Calculated properties

HSE06 run on CaZnF4 (Cmc21) finished: calculated E_g^dir = 7.18 eV